[HSE06] zirconium atom replacing molybdenum in a free-standing 2H-MoS₂ monolayer: favored charge state with the Fermi energy at the gap centre = -1 e, upper limit of the stable charge-state range = 0.00 e, minimum stable charge state = -2 e